CuFrSe₃Zr in Cmcm / r²SCAN+rVV10 / electrons per atom (filled shells, Cu 3d) 9.7 / band centre from the valence band top (filled shells, Cu 3d) -2.47 eV / electrons per atom (filled shells, Zr 4d) 2.7 / electrons per atom (filled shells, Se 4p) 4.8 / band centre from the valence band top (filled shells, Se 4p) -3.19 eV
CeIn₆Ni₃ in Pmmn / r²SCAN / electrons per atom (filled shells, Ce 5d) 2.2 / band centre from the Fermi level (filled shells, Ce 5d) -2.34 eV / electrons per atom (filled shells, Ce 4f) 1.2 / band centre from the Fermi level (filled shells, Ce 4f) -0.43 eV / electrons per atom (filled shells, Ni 3d) 8.9 / band centre from the Fermi level (filled shells, Ni 3d) -1.71 eV
MnPd₅Sn in P4/mmm / r²SCAN / electrons per atom (filled shells, Mn 3d) 5.4 / band centre from the Fermi level (filled shells, Mn 3d) -2.91 eV / electrons per atom (filled shells, Pd 4d) 9.4 / band centre from the Fermi level (filled shells, Pd 4d) -2.63 eV / electrons per atom (filled shells, Sn 5s) 1.4 / band centre from the Fermi level (filled shells, Sn 5s) -7.78 eV
Cl₄Sc in C2/m / r²SCAN+rVV10 / electrons per atom (filled shells, Sc 3d) 1.5 / electrons per atom (filled shells, Cl 3p) 5.3 / band centre from the valence band top (filled shells, Cl 3p) -2.20 eV
Cs2Ge4O7 in P-3m1 / r²SCAN / electrons per atom (filled shells, O 2p) 5.1 / band centre from the valence band top (filled shells, O 2p) -3.37 eV
AcO₆RuSr₂ in P2₁/c / r²SCAN / electrons per atom (filled shells, O 2p) 4.9 / band centre from the valence band top (filled shells, O 2p) -2.21 eV
CrNb2Te2Se4 in P1 / r²SCAN+rVV10 / electrons per atom (filled shells, Cr 3d) 5.1 / band centre from the Fermi level (filled shells, Cr 3d) -1.76 eV / electrons per atom (filled shells, Nb 4d) 4.1 / electrons per atom (filled shells, Te 5s) 1.8 / band centre from the Fermi level (filled shells, Te 5s) -11.05 eV / electrons per atom (filled shells, Te 5p) 4.2
AgAlCs₂Sb₂ in Ibam / r²SCAN+rVV10 / electrons per atom (filled shells, Cs 5p) 5.9 / band centre from the valence band top (filled shells, Cs 5p) -9.86 eV / electrons per atom (filled shells, Ag 4d) 9.9 / band centre from the valence band top (filled shells, Ag 4d) -4.22 eV / electrons per atom (filled shells, Al 3p) 1.9 / electrons per atom (filled shells, Sb 5s) 1.6
Ag3PuI2F6 in C2/m / r²SCAN+U / electrons per atom (filled shells, Ag 4d) 9.9 / band centre from the valence band top (filled shells, Ag 4d) -2.34 eV / electrons per atom (filled shells, Pu 6d) 1.2 / band centre from the valence band top (filled shells, Pu 6d) -5.40 eV / electrons per atom (filled shells, Pu 5f) 4.5 / band centre from the valence band top (filled shells, Pu 5f) -3.67 eV
andremeyerite BaFe₂O₇Si₂ / r²SCAN+U / electrons per atom (filled shells, O 2p) 5.2 / band centre from the valence band top (filled shells, O 2p) -4.39 eV
V4Ge2N in Pbam / r²SCAN / electrons per atom (filled shells, N 2p) 4.1 / band centre from the Fermi level (filled shells, N 2p) -6.26 eV
C₁₅H₁₃N₃O₃ in P1̄ / r²SCAN+rVV10 / electrons per atom (filled shells, C 2p) 2.8 / band centre from the valence band top (filled shells, C 2p) -5.06 eV / electrons per atom (filled shells, H 1s) 0.7 / band centre from the valence band top (filled shells, H 1s) -5.83 eV / electrons per atom (filled shells, O 2p) 4.3 / band centre from the valence band top (filled shells, O 2p) -4.19 eV
BrCl₂OTa in C2/m / r²SCAN+rVV10 / electrons per atom (filled shells, Ta 5d) 2.6 / band centre from the valence band top (filled shells, Ta 5d) -3.15 eV / electrons per atom (filled shells, O 2p) 4.8 / band centre from the valence band top (filled shells, O 2p) -2.75 eV / electrons per atom (filled shells, Br 4p) 5.2 / band centre from the valence band top (filled shells, Br 4p) -1.12 eV
Cu₃In₅Y₂ in Ibam / r²SCAN / electrons per atom (filled shells, Y 4d) 2.1 / band centre from the Fermi level (filled shells, Y 4d) -1.97 eV / electrons per atom (filled shells, Cu 3d) 9.7 / band centre from the Fermi level (filled shells, Cu 3d) -3.29 eV / electrons per atom (filled shells, In 5s) 1.1 / band centre from the Fermi level (filled shells, In 5s) -5.99 eV
Ti2Ni3Sn2 in R3m / r²SCAN / electrons per atom (filled shells, Sn 5p) 3.3 / band centre from the Fermi level (filled shells, Sn 5p) -3.67 eV
C₁₀H₂₄N₂NiO₆ in C2 / r²SCAN+rVV10 / electrons per atom (filled shells, N 2p) 4.0 / band centre from the valence band top (filled shells, N 2p) -5.97 eV / electrons per atom (filled shells, H 1s) 0.6 / band centre from the valence band top (filled shells, H 1s) -5.92 eV / electrons per atom (filled shells, Ni 3d) 8.3 / band centre from the valence band top (filled shells, Ni 3d) -1.41 eV
Hf₂Rh₃Sn₂ in R3m / r²SCAN / electrons per atom (filled shells, Hf 5d) 2.9 / band centre from the Fermi level (filled shells, Hf 5d) -3.13 eV / electrons per atom (filled shells, Rh 4d) 8.4 / band centre from the Fermi level (filled shells, Rh 4d) -3.33 eV / electrons per atom (filled shells, Sn 5s) 1.3 / band centre from the Fermi level (filled shells, Sn 5s) -8.67 eV
Zn2VWO6 in P21/c / r²SCAN+U / electrons per atom (filled shells, O 2p) 5.1 / band centre from the valence band top (filled shells, O 2p) -4.55 eV
CuIn2SbO6 in R3 / r²SCAN / electrons per atom (filled shells, Cu 3d) 9.7 / band centre from the Fermi level (filled shells, Cu 3d) -0.56 eV / electrons per atom (filled shells, In 5s) 0.6 / band centre from the Fermi level (filled shells, In 5s) -7.28 eV / electrons per atom (filled shells, In 5p) 0.7 / band centre from the Fermi level (filled shells, In 5p) -5.60 eV
CsMg₂Rb₃Sn₂ in Pm / r²SCAN / electrons per atom (filled shells, Sn 5p) 4.1 / band centre from the valence band top (filled shells, Sn 5p) -0.75 eV
Ge₆₄O in P4̄3m / r²SCAN / electrons per atom (filled shells, Ge 4s) 1.3 / band centre from the Fermi level (filled shells, Ge 4s) -8.95 eV / electrons per atom (filled shells, Ge 4p) 2.6 / band centre from the Fermi level (filled shells, Ge 4p) -3.46 eV / electrons per atom (filled shells, O 2p) 4.9 / band centre from the Fermi level (filled shells, O 2p) -3.60 eV
HfS₆Zr₂ in C2/m / r²SCAN+rVV10 / electrons per atom (filled shells, Hf 5d) 2.6 / electrons per atom (filled shells, Zr 4d) 2.6 / electrons per atom (filled shells, S 3p) 4.6 / band centre from the valence band top (filled shells, S 3p) -2.43 eV
Cu₃Ge₄MgSr₂ in P4̄m2 / r²SCAN / electrons per atom (filled shells, Cu 3d) 9.7 / band centre from the Fermi level (filled shells, Cu 3d) -3.17 eV / electrons per atom (filled shells, Ge 4s) 1.6 / band centre from the Fermi level (filled shells, Ge 4s) -8.26 eV / electrons per atom (filled shells, Ge 4p) 3.5 / band centre from the Fermi level (filled shells, Ge 4p) -2.44 eV
La₄Mg₅Sr in P4/mmm / r²SCAN / electrons per atom (filled shells, La 5d) 2.8 / band centre from the Fermi level (filled shells, La 5d) -1.08 eV / electrons per atom (filled shells, La 4f) 0.1 / band centre from the Fermi level (filled shells, La 4f) -0.60 eV